First-principles data

According to PBEsol ΔSCF on r2SCAN+rVV10 geometries, a C atom (in a molecule with no bond to the surface; bonded to H and 2 N) of intact adsorbed imidazole on α-cristobalite SiO2(101) with 4.9 single silanols per nm² (coverage 0.61 per nm²) (remark: not checked against measurements) has a core-level C 1s binding-energy shift (relative to C bonded to H and 2 N in gaseous imidazole) of -0.14 eV.

At the r2SCAN ΔSCF on r2SCAN+rVV10 geometries level, a C atom (bonded to 3 H and Si; one of 3 alike) of intact adsorbed SiMe3Cl on clean monoclinic ZrO2(-111) surface (adsorbed at a surface density of 0.75 × 10¹⁴ per cm²) (remark: not checked against measurements; at best metastable, as a reacted form is lower) shows a C 1s XPS chemical shift vs. C bonded to 3 H and one Si in gas-phase TMCS of 0.01 eV, an initial-state part of the C 1s shift (relative to C bonded to 3 H and Si in gaseous SiMe3Cl) of 0.85 eV and a final-state (screening) part of the C 1s shift (relative to C bonded to 3 H and Si in gaseous SiMe3Cl) of -0.84 eV.

According to RPBE ΔSCF on r2SCAN+rVV10 geometries, a C atom (bonded to 2 H and 2 C) of intact adsorbed EtCOOH on clean TiN(100) (adsorbed at a surface density of 0.86 × 10¹⁴ per cm²) (remark: not checked against measurements; at best metastable, as a reacted form is lower; the hole is probably overscreened in this small cell; a charge-transfer final state, so the main line may lie higher) has a core-level C 1s binding-energy shift (relative to C bonded to 2 H and 2 C in gaseous EtCOOH, after adding the adsorbate-free surface's work function) of -1.90 eV.

At the r2SCAN ΔSCF on r2SCAN+rVV10 geometries level, a C atom (bonded to 2 O and C) of intact adsorbed acetic acid on non-crystalline HfO2 carrying 6.7 OH per nm² of surface (adsorbed at a surface density of 0.84 × 10¹⁴ per cm²) (remark: not checked against measurements; one small patch, and a learned potential made the glass; less sure, as electrons probably drifted into a level that the hole pulls down) shows a ΔBE(C 1s) vs. C bonded to 2 O and C in AcOH(g) of -1.38 eV and a C 1s final-state shift vs. C with 2 O and one C as nearest neighbors in AcOH vapor of -2.04 eV.

According to r2SCAN ΔSCF on r2SCAN+rVV10 geometries, a C atom (bonded to 3 H and Si; one of 3 alike) of intact adsorbed SiMe3(OH) on clean RuAl(110) (adsorbed at a surface density of 1.00 × 10¹⁴ per cm²) (remark: not checked against measurements; the hole is probably overscreened in this small cell; a charge-transfer final state, so the main line may lie higher) has a core-level C 1s binding-energy shift (relative to C bonded to 3 H and Si in gaseous SiMe3(OH), after adding the adsorbate-free surface's work function) of 0.16 eV and a final-state (screening) part of the C 1s shift (relative to C bonded to 3 H and Si in gaseous SiMe3(OH), after adding the adsorbate-free surface's work function) of -1.09 eV.

At the PBEsol ΔSCF on r2SCAN+rVV10 geometries level, a C atom (in C6H16NSi; bonded to H, N and 2 C; one of 2 alike) of reacted SiH3(NiPr2) (split into C6H16NSi (on O) and H (on Mo)) on Mo(110)-(2×1)-O (θ = 1/2, 3-fold hollow sites) (adsorbed at a surface density of 0.89 × 10¹⁴ per cm²) (remark: not checked against measurements; other products may be lower; the hole is probably overscreened in this small cell) shows a core-level C 1s binding-energy shift (relative to C bonded to H, N and 2 C in gaseous SiH3(NiPr2), after adding the adsorbate-free surface's work function) of -0.43 eV.

According to PBEsol ΔSCF on r2SCAN geometries, a complex of the C interstitial and Ge on a lattice site (C_i–Ge_Si) in Si (charge 0, atom: C with 3 Si at 1.73 to 1.81 Å, part of the defect) (remark: such values missed their lab check; one k-point can split like atoms by about 0.3 eV) has a C 1s XPS chemical shift vs. C on the Si site (q = 0) of -2.29 eV.

According to r2SCAN ΔSCF on r2SCAN+rVV10 geometries, a C atom (in CH4InO; bonded to 3 H and In) of the adsorbed product of the step O-InMe2* + H2O → O-InMe(OH)* + CH4 (earlier: InMe3 binds at O-H and loses Me as CH4) on hydroxylated (0001) surface of wurtzite ZnO with 5.6 bridging OH groups per nm² (adsorbed at a surface density of 0.92 × 10¹⁴ per cm²) (remark: not checked against measurements; the slab has an unscreened polarization field; the product may have lower forms) has a C 1s core-level shift relative to C bonded to 3 H and In in gas-phase InMe3 of -1.66 eV, an initial-state part of the C 1s shift (relative to C bonded to 3 H and In in gaseous InMe3) of -0.59 eV and a final-state (screening) part of the C 1s shift (relative to C bonded to 3 H and In in gaseous InMe3) of -1.07 eV.